1. La2NiPt in P2_1/m: r2SCAN width of hyperbolic range 0.00 eV, mean interband ε2 from 800 to 2500 nm 20
2. La3MnN5 in I4/mcm: r2SCAN nearest neighbours (Mn–N) 1.72 Å, nearest neighbours (La–N) 2.50 Å
3. Ag3InZn2 in Pmmn: r2SCAN electrons per atom (filled shells, In 5p) 3.1, band centre from the Fermi level (filled shells, In 5p) -3.46 eV
4. GaScSi in C2/m: r2SCAN electrons per atom (filled shells, Sc 3d) 2.0, band centre from the Fermi level (filled shells, Sc 3d) -2.20 eV, electrons per atom (filled shells, Ga 4s) 1.1, band centre from the Fermi level (filled shells, Ga 4s) -7.45 eV, electrons per atom (filled shells, Ga 4p) 2.3, band centre from the Fermi level (filled shells, Ga 4p) -4.28 eV
5. SrAg5Al2 in Immm: r2SCAN (remark: metallic, and in good metals electrons carry most of the heat) bulk over shear modulus 3.23, longitudinal sound speed 3.70 km/s, transverse sound speed 1.73 km/s, mean sound speed 1.95 km/s, Debye temperature 212 K, minimum lattice thermal conductivity 0.53 W/(m K)
6. Br6CdKV in C2/c: r²SCAN+U+rVV10 field gradient Vzz (K) -0.53 ×10²¹ V/m², field gradient's asymmetry (K) 0.27, quadrupole coupling size (K) 0.777 MHz, highest NQR line (K) 0.393 MHz, field gradient Vzz (Cd) 1.35 ×10²¹ V/m², field gradient's asymmetry (Cd) 0.76
7. Ac3Fe2LiO9 in P-3m1: r²SCAN+U states at Fermi level with spin-orbit coupling 0.08 per eV per atom
8. Ce3AlVS7 in P63: r²SCAN shifted to the HSE06 gap refractive index at long wavelengths 2.44, electronic permittivity 5.96, refractive index at 589 nm 2.59, birefringence at long wavelengths 0.001, birefringence at 589 nm 0.007, onset of direct absorption at 1 per μm 2.53 eV
9. LiPt7 in Fm-3m: r2SCAN plasma frequency 6.71 eV, rms Fermi velocity 4.70 ×10⁵ m/s, resistivity times mean free path 5.62 ×10⁻¹⁶ Ω m²
10. Cr4GaAl in Cmmm: r2SCAN field gradient Vzz (Ga) -1.18 ×10²¹ V/m², field gradient's asymmetry (Ga) 0.07, quadrupole coupling size (Ga) 4.90 MHz, highest NQR line (Ga) 2.45 MHz, field gradient Vzz (Al) -0.74 ×10²¹ V/m², field gradient's asymmetry (Al) 0.04
11. Sr2PdAuN in P4/mmm: r2SCAN nearest neighbours (Pd–N) 1.98 Å, nearest neighbours (Sr–N) 2.64 Å, nearest neighbours (Sr–Au) 3.30 Å
12. CoO6RhSr2 in C2/m: r²SCAN+U electrons per atom (filled shells, Co 3d) 6.8, band centre from the Fermi level (filled shells, Co 3d) -5.19 eV, electrons per atom (filled shells, Rh 4d) 6.7, band centre from the Fermi level (filled shells, Rh 4d) -4.58 eV, electrons per atom (filled shells, O 2p) 5.1, band centre from the Fermi level (filled shells, O 2p) -3.04 eV
13. Y4SnPSe2 in P2/m: r²SCAN+rVV10 band centre from the Fermi level (filled shells, P 3p) -3.22 eV, electrons per atom (filled shells, Se 4p) 4.7, band centre from the Fermi level (filled shells, Se 4p) -4.69 eV
14. Br5MnSnTl in C2/c: r²SCAN+U+rVV10 shifted to the HSE06 gap onset of direct absorption at 1 per μm 3.44 eV, calculated onset above band gap 0.15 eV, onset of direct absorption at 10 per μm 3.68 eV, direct absorption at 589 nm 0.00 per μm, efficiency of an ideal solar cell 0.5 μm thick by direct absorption 1.4 %
15. AlSr5Zn4 in P4/mmm: r2SCAN colour CIELAB (L*) 83, colour CIELAB (a*) -2, colour CIELAB (b*) 0.00, colour CIELAB (C*) 2
16. AlZnZr2 in I4/mmm: r2SCAN plasma frequency 4.08 eV, rms Fermi velocity 3.87 ×10⁵ m/s, resistivity times mean free path 12.4 ×10⁻¹⁶ Ω m², lowest plasma frequency 2.61 eV, highest plasma frequency 4.65 eV, resistivity times mean free path along best axis 9.77 ×10⁻¹⁶ Ω m²
17. InSnSrZn2 in I4mm: r2SCAN mean interband ε2 from 800 to 2500 nm 18
18. GeNbPt in Pnma: r2SCAN mean interband ε2 from 800 to 2500 nm 29
19. Cu2F3 in C2/c: HSE06 calculated gap of one spin 3.72 eV
20. C6H13Cl2NO in P-1: r²SCAN+rVV10 bulk modulus 13 GPa
21. Ag2HfZr3 in P4mm: r2SCAN wavelength (dip in reflectance) 560 nm, reflectance (dip in reflectance) 54 %
22. NiPd2Zn3 in P-3m1: r2SCAN mean interband ε2 from 800 to 2500 nm 20
23. As2EuPt2 in P4/nmm: r2SCAN electrons per atom (filled shells, Eu 5d) 1.8, electrons per atom (filled shells, Eu 4f) 6.8, band centre from the Fermi level (filled shells, Eu 4f) -0.42 eV, electrons per atom (filled shells, Pt 5d) 8.8, band centre from the Fermi level (filled shells, Pt 5d) -3.73 eV, electrons per atom (filled shells, As 4s) 1.6
24. AgMgRh in P3m1: r2SCAN permittivity at 633 nm (ε1) -3.0, permittivity at 633 nm (ε2) 19
25. Br8Li2PuSr in P-1: r²SCAN+rVV10 effective density of valence states at 300 K 1.5e+20 per cm³, distance to the next valence band of its spin 0.03 eV, distance to the valence top of the other spin 0.10 eV
26. Li3S6Tb2Y in C2/m: r2SCAN volume 20.5 Å³/atom
27. Cu2Pt7Sr3 in R-3m: r2SCAN resistivity times mean free path along worst axis 29.0 ×10⁻¹⁶ Ω m²
28. TaNi2Se6 in C2/m: r²SCAN+rVV10 mean Bader basin volume (Ni) 10.4 Å³, mean Bader basin volume (Ta) 13.2 Å³, mean Bader basin volume (Se) 25.1 Å³
29. Cl4La8P3Si in R-3m: r²SCAN+rVV10 volume 27.0 Å³/atom
30. Ga5Zn2 in R-3m: r2SCAN unscreened plasma energy of free electrons 9.15 eV, lowest plasmon 13.34 eV, plasmonic quality −ε1/ε2 at 633 nm 2.0, sunlight absorbed by an opaque piece 13 %, daylight through a 10 nm film 14 %, width of hyperbolic range 0.00 eV
31. FH6N2Rb in C2/c: r2SCAN volume 9.9 Å³/atom
32. CoNi3 in I4/mmm: r2SCAN states at the Fermi level per eV per atom of its element (Co 3d) 1.14, states at the Fermi level per eV per atom of its element (Ni 3d) 0.74